Simulation summary

At the r2SCAN ΔSCF on r2SCAN+rVV10 geometries level, a surface Hf atom (bonded to 6 O, and to F of the adsorbate; 1.3 Å below the adsorbate-free surface's top heavy atom; one of 2 alike) beside intact adsorbed BF3 on bare (-111) surface of monoclinic HfO2 (coverage 0.76 per nm²) (remark: its lab check passed, but had no case like this; less sure for a transition metal in a compound) shows a core-level Hf 4f7/2 binding-energy shift (relative to the substrate's own line) of 0.25 eV, an initial-state part of the Hf 4f7/2 shift (relative to the substrate's own line) of 0.11 eV and a final-state (screening) part of the Hf 4f7/2 shift (relative to the substrate's own line) of 0.14 eV.